Computed values

face-centered cubic gold, +1.5% biaxial strain in the (111) plane / r2SCAN+rVV10 / basal-plane ρλ: 8.555 10⁻¹⁶ Ω m² / ρ_0 × λ (∥ c): 8.433 10⁻¹⁶ Ω m² / avg. in-plane stress (+ = tension): 1.420 GPa